Simulation summary

| Crystal | Case | Theory | Remark | Electric quadrupole coupling constant C_Q of the O-17 nucleus [MHz] | Quadrupolar asymmetry |
|---|---|---|---|---|---|
| InGaZnO₄ with an amorphous structure | O atom (neighbours Zn at 1.88 Å (which has 4 O), Zn at 1.98 Å (3 O), Zn at 2.04 Å (4 O), In at 2.49 Å (6 O); 2.61 Å from the defect) at an O vacancy holding one H (charge +1; as H on metal; the missing O was bonded to 1 In and 3 Zn; nearest metals Zn at 1.8 Å, Zn at 2.0 Å, In at 2.2 Å, Zn at 2.6 Å and Ga at 3.3 Å) | HSE06 on r2SCAN geometries | such values missed their lab check; a learned potential made the glass | -1.90 | 0.43 |